DFT results

Calculations on MoOCl4 adsorbed on a full inhibitor layer of (dimethylamino)trimethylsilane (bound by SiMe3(NMe2) + H* → SiC3H9* + C2H7N; 2.8 per nm²), less one molecule per cell, on amorphous SiO₂ with 4.1 OH/nm² (A = 1.45 nm² per cell) with r²SCAN+rVV10 (remark: not checked against measurements; one patch of a glass that a learned potential made; the slab has a lower form) yield an adsorption energy for molecular (undissociated) adsorption, negative if favorable of -0.63 eV.